Calculated properties

Hf2TaMn3 (space group P4/mmm)
functional: DFT-r2SCAN
ΔE$_{f}$: 0.0 eV atom⁻¹

La$_{3}$Ta$_{2}$P$_{2}$N$_{4}$ (space group #139)
functional: DFT-r2SCAN
ρ$_{calc}$: 7.80 g cm⁻³
E$_{hull}$ (compound itself excluded from the hull): 50 meV atom⁻¹
E$_{coh}$: 6.43 eV atom⁻¹
N(E$_{F}$): 0.15 per eV per atom

HfSi$_{2}$O$_{6}$ (space group #15)
functional: DFT-r2SCAN
magnetic moment: 0.0 μB/atom

Gd$_{3}$Ni$_{6}$Al$_{2}$ (110) (space group #229)
functional: DFT-r2SCAN
surface energy per unit area: 1.4 J m⁻²

Zr2GeN (space group P63/mmc), dilute Zn solute
functional: DFT-r2SCAN
solution energy of Zn: 0.16 eV
dissolution energy of zinc at saturation: 0.22 eV
misfit volume of Zn: -0.3 Å³

Mg$_{2}$Pt$_{5}$Ge (221) (space group #65)
functional: DFT-r2SCAN
remark: on (221), O next to Mg, H to Mg and Pt
kinetic barrier to dissociation of surface-bound H$_{2}$O with the r2SCAN meta-GGA: 0.82 eV
energy of the H$_{2}$O dissociation transition state with the r2SCAN functional: -0.032 eV

Fe5Ge2 (space group R-3m)
functional: DFT-r2SCAN
largest atomic magnetic moment: 2.80 μ_B
μ_0M_s: 1.63 T
absolute spin polarisation at the Fermi level: 46 %
FM stabilisation energy against the most favourable competing order: 36 meV per magnetic atom

MoAs$_{2}$O$_{7}$ (space group #14), scheme: MBD-FI, parts: layers
functional: HSE06+TS (on r2SCAN+D4's structures)
HSE06+TS exfoliation energy: 21.3 meV/Å²

Ti$_{10}$CoSnSb$_{4}$ (space group #97)
functional: DFT-r2SCAN
computed VBM–CBM gap: 0.0 eV

CsNaS3 (space group Cmc21)
functional: r2SCAN+rVV10
average volume per atom: 27 Å³ per atom

CuZnAuSnS$_{4}$ (space group #82)
functional: r2SCAN+rVV10
average volume per atom: 21 Å³ per atom

CaCuSn$_{3}$ (space group #65)
functional: r2SCAN+rVV10
magnetic moment: 0.0 μB/atom